Q: What does r²SCAN give for the substitutional-interstitial Ta-O pair (Ta on the Nb site) in niobium metal in Im-3m, #229 (108-site cell, d_pair = 3.69 Å, 2 host neighbors in common, CN(O–Nb) = 6) (remark: not checked against measurements)?
A: The Eb (positive if bound) is 0.003 eV.